First-principles data

C15 TiCo$_{2}$, Nb substituting for Ti (Nb$_\text{Ti}$), 1 in 8 by TPSS => density of electronic states g(E) within roughly 0.4 eV on either side of the Fermi level 1.411 states/eV per atom
BaMg4In8 (C2/m) by DFT-PBEsol => density of electronic states g(E) within roughly 0.4 eV on either side of the Fermi level 0.399 states/eV per atom
TiAgCu$_{4}$ (F$\bar{4}$3m), Li substituting for Cu (Li$_\text{Cu}$), 1 in 16 by r2SCAN+SOC => density of electronic states g(E) within roughly 0.4 eV on either side of the Fermi level 0.558 states/eV per atom
Ni$_{3}$Cu$_{2}$Ga (Cmmm), neutral Ga-on-Cu antisite (Ga$_\text{Cu}$), 36-atom cell by DFT-r2SCAN => density of electronic states g(E) within roughly 0.4 eV on either side of the Fermi level 0.564 states/eV per atom
Sr$_{2}$AgPdNi$_{8}$ (P$\bar{6}$m2) by BEEF-vdW => density of electronic states g(E) within roughly 0.4 eV on either side of the Fermi level 1.119 states/eV per atom, electron spin polarization in an energy window around E$_{F}$ -46.50 %, maximum atom-resolved spin moment 0.528 μB
Pt2Se3Te (P3m1), neutral Se-on-Pt antisite (site 3 of 4), 36-atom cell by HSE06+D3(BJ) => density of electronic states g(E) within roughly 0.4 eV on either side of the Fermi level 0.189 states/eV per atom
Sr$_{8}$Pt$_{4}$Cu$_{12}$PbAs$_{15}$ (I$\bar{4}$m2) by HSE12s => density of electronic states g(E) within roughly 0.4 eV on either side of the Fermi level 0.313 states/eV per atom
IrAg2NiAl4 (Fmm2) by vdW-DF2 => density of electronic states g(E) within roughly 0.4 eV on either side of the Fermi level 0.273 states/eV per atom